First-principles data

With GGA-PBE, we obtain for a (101)-oriented film of NiCu (slab thickness ca. 8 Å, Miller indices {111} referred to the underlying cubic lattice) an electron work function of 5.11 eV.
Calculations on the (100) surface of CoNiSi4 (C2/m) (12.3 Å film) with GGA-PBE yield an electron work function of 4.88 eV.
Calculations on the (001) rock salt LaTe surface (19.5 Å thick layer) with PBE+SOC yield an electron work function of 2.89 eV.
Calculations on a free-standing 2D crystal of ordered FeSe<sub>0.5</sub>S<sub>0.5</sub> with WC (remark: doubtful) yield an electron work function of 4.59 eV.
Calculations on the (001) surface of MnP-type MoAs (Pnma) (9.6 Å film) with GGA-PBE yield an electron work function of 4.63 eV.
Calculations on the (11-20) C<sub>3</sub>Si<sub>5</sub> surface (R3m, #160) (6.4 Å thick layer) with GGA-PBE yield an electron work function of 4.75 eV.
With GGA-PBE, we obtain for the (001) WGeSi surface (C2/m, #12) (6.1 Å thick layer) an electron work function of 4.77 eV.
Calculations on the (110) surface of NiCuSi (F-43m) (9.5 Å film) with GGA-PBE yield an electron work function of 4.70 eV.
Calculations on a (0001) film of VSi2 (about 10 Å thick, with Nb for the outermost V) with GGA-PBEsol (remark: doubtful) yield an electron work function of 3.83 eV.
With GGA-PBE, we obtain for the (010) CoNiGe<sub>2</sub> surface (Pmc2<sub>1</sub>, #26) (6.0 Å thick layer) an electron work function of 4.34 eV.
With GGA-PBE, we obtain for the (111) surface of Au3Cu (Pm-3m) (11.5 Å film) (remark: doubtful: the k-mesh, or the interpolation on it, may be too coarse) an electron work function of 5.20 eV.
Calculations on the (100) surface of Hf2Zr3N5 (C2/m) (18.5 Å film) with GGA-PBEsol yield an electron work function of 4.02 eV.